Computed values

According to SevenNet-0 (machine-learned potential), Nb3Co8 in C2/m, #12 (remark: without LO-TO splitting) has a maximum zone-center phonon frequency (no LO-TO splitting) of 228 cm^-1. According to PET-OMat-S+D3(BJ) (machine-learned potential), the (11-20) surface of In4As3Sb in P3m1, #156 (11.1 Å thick layer) has an E_surf of 0.54 J/m^2.